Simulation summary

compound	space group	method	result
Ti3Co6Ni2Pt	#12	EAM (force field)	VRH shear modulus G 54.09 GPa; E_Hill 145.6 GPa; maximum zone-centre phonon frequency ω_max of the modelled cell 327.1 1/cm; ΔH_mix relative to TiCo2Pt (P4/mmm) and TiCo2Ni (P4/mmm) -0.273 meV per atom; Poisson's ratio (Voigt–Reuss–Hill average) 0.346; polycrystalline P-wave velocity 5.118 km s⁻¹
SrBe2PAs	#107	PET-OMAD-S (machine-learned potential)	VRH shear modulus G 32.47 GPa; E_Hill 84.79 GPa; C11 151.7 GPa; C12 34.36 GPa; C13 42.01 GPa; C33 117.7 GPa